Task: estimate the HSE06 ΔSCF on r²SCAN geometries result for an In atom (neighbours O at 2.02, 2.10, 2.12, 2.14 and 2.43 Å; nearest metal Zn at 2.89 Å; 2.45 Å from the defect) at an O vacancy (charge +2; the missing O was bonded to 2 In and 1 Zn; nearest metals Zn at 2.0 Å, In at 2.5 Å, In at 2.6 Å, Zn at 2.8 Å and Zn at 3.0 Å) in amorphous InGaZnO4 cooled from the melt at 270 K/ps (remark: not checked against measurements; a learned potential made the glass; includes a lasting rearrangement of the glass; without the cell's charged background, about 0.2 eV higher per unit of positive charge).
Answer: core-level In 3d binding-energy shift (relative to its element's mean in the defect-free film) 0.21 eV